DFT results

Task: estimate the LDA result for Ca3PbSe6Sn2 (space group C2/m) (remark: doubtful: it includes the strain energy of another functional's geometry).
Answer: energy of mixing from CaPbSe2 and CaSnSe2 in the P4/mmm structure 0.466 meV/atom